Simulation summary

Crystal & Case & Functional & Remark & Distance from the W solute to the nearest Si atom [Å] & Distance from the W solute to the nearest Ti atom [Å] & net atomic charge of the W solute (Bader) [e] & Hirshfeld magnetic moment of the tungsten solute [μ_B] & Site volume of the W solute from Voronoi tessellation [Å^3] \\
\hline
substitutional W on a Si site at the C54 TiSi₂(001)/Si-terminated 3C-SiC(111) coincidence interface & most stable site, one solute atom per 0.59 nm², matched at 3:7 surface cells, rotated by 10.7°, SiC strained by 1.6% and 1%, with a the shortest axis and c the longest & r2SCAN meta-GGA & an idealized interface, with no sites tried inside the SiC & 2.43 & 2.65 & -0.11 & 0.00 & 14.1 \\